1. K4BrCl3 (Cmmm): r2SCAN+rVV10 energy separation ΔE to the next valence band 0.03 eV
2. PtCu2Ag (Cmmm): r2SCAN meta-GGA stiffness matrix element C44 95.1 GPa, stiffness matrix element C55 61.2 GPa, stiffness matrix element C66 97.2 GPa
3. NbBS (R-3m): r2SCAN+rVV10 wavelength of the reflectance dip 730 nm, reflectance at the local minimum of the reflection spectrum 37 %
4. Au4ZnSn (P2/m): r2SCAN meta-GGA first-neighbor distance r(Au–Au) 2.70 Å, first-neighbor distance r(Au–Zn) 2.71 Å, first-neighbor distance r(Au–Sn) 2.88 Å